DFT results

r2SCAN+rVV10 gives a (10-14)-oriented KBiTe$_2$ surface (No. 166) an IP of 4.8 eV.